Simulation summary

## La2SnO5 (space group Pbam, No. 55)
SCAN+rVV10 results
cell volume per atom: 13.5 Å³/atom